{"compound": "defect chalcopyrite mercury gallium selenide", "system": "biaxially strained by +2% in the (001) plane", "method": "PET-MAD-S 1.6 (machine-learned potential)", "strain energy per atom [meV/atom]": 2.704, "mean in-plane stress (negative in compression) [GPa]": 0.814}
{"compound": "Nd₂O₇V₂", "space_group": "Fd-3m", "system": "biaxially strained by +3% in the (001) plane, cell otherwise fixed", "method": "PET-OMat-S (machine-learned potential)", "strain energy per atom [meV/atom]": 26.79, "mean in-plane stress (negative in compression) [GPa]": 10.70}
{"compound": "molybdenum disulfide", "system": "freestanding sheet, +1.5% in-plane uniaxial strain perpendicular to the shortest lattice vector", "method": "non-SCC DFTB+LJ (tight binding)", "strain energy per atom [meV/atom]": 2.971, "σ_2D (uniaxial, tensile positive) [N/m]": 2.043}
{"compound": "anatase titanium dioxide", "space_group": "I4₁/amd", "system": "uniaxial strain ε = +1% along [001]", "method": "LDA", "strain energy per atom [meV/atom]": 0.296, "uniaxial normal stress (compression negative) [GPa]": 1.062}
{"compound": "ordered Ga₀.₇₅Al₀.₂₅N", "space_group": "Pm", "system": "shear strain of +3% between the [010] and [001] directions", "method": "MACE-MPA-0 (machine-learned potential)", "strain energy per atom [meV/atom]": 3.310, "τ [GPa]": 3.099}
{"compound": "AuCu3-type Sn₃Y", "space_group": "Pm-3m", "system": "uniaxial strain ε = -2.4% along [111]", "method": "CHGNet 0.3.0 (machine-learned potential)", "strain energy per atom [meV/atom]": -0.789, "uniaxial normal stress (compression negative) [GPa]": 0.356}
{"compound": "Co3NiSi8", "space_group": "Pm-3m", "system": "+2% uniaxial strain along [110], other dimensions held", "method": "GFN1-xTB (tight binding)", "strain energy per atom [meV/atom]": 3.584, "uniaxial normal stress (compression negative) [GPa]": 3.787}
{"compound": "ordered Hf₀.₄Zr₀.₆O₂", "space_group": "I4/mmm", "system": "biaxially strained by -1.5% in the (001) plane", "method": "MACE-MPA-0 (machine-learned potential)", "strain energy per atom [meV/atom]": 9.647, "mean in-plane stress (negative in compression) [GPa]": -9.417}
{"compound": "cubic barium ruthenate", "system": "uniaxial strain ε = +2% along [111]", "method": "SevenNet-0 (machine-learned potential)", "strain energy per atom [meV/atom]": 2.861, "uniaxial normal stress (compression negative) [GPa]": 3.342}
{"compound": "ordered SnSe₀.₅Te₀.₅", "space_group": "Amm2", "system": "biaxially strained by +3% in the (001) plane", "method": "rev-vdW-DF2", "strain energy per atom [meV/atom]": 17.23, "mean in-plane stress (negative in compression) [GPa]": 2.996}
{"compound": "BiNaO₂", "space_group": "R-3m", "system": "biaxially strained by +4.5% in the (10-10) plane", "method": "PBE", "strain energy per atom [meV/atom]": 21.58, "mean in-plane stress (negative in compression) [GPa]": 4.720}
{"compound": "Br₂Cl₃F₃", "space_group": "Cm", "system": "uniaxial strain ε = -2.4% along [010]", "method": "PBE+D3(BJ)", "strain energy per atom [meV/atom]": 1.100, "uniaxial normal stress (compression negative) [GPa]": -0.366}